Computed values

trigonal Pb2SnSTe2 (P3m1), (11-20) surface, t_film = 11.0 Å by r2SCAN meta-GGA => conduction band minimum below the vacuum level 3.84 eV
orthorhombic Cd3ZnSeTe3 (Pmm2) by CAM-B3LYP => calculated maximum gap around the Fermi energy 4.008 eV, calculated energy of the lowest unoccupied state relative to the highest occupied state 4.008 eV
tetragonal TaNb4Mo5 (P4/mmm) by SevenNet-l3i5 (machine-learned potential) => C44 41.35 GPa, ν_H 0.407, polycrystalline longitudinal sound velocity 5.285 km/s, transverse sound velocity v_t of the polycrystalline aggregate 2.094 km/s, θ_D^el 274.5 K
spinel FeV2O4, Mn_V, site fraction 1/8 by BEEF-vdW (remark: doubtful: it includes the strain energy of another functional's geometry) => substitutional energy 1.06 eV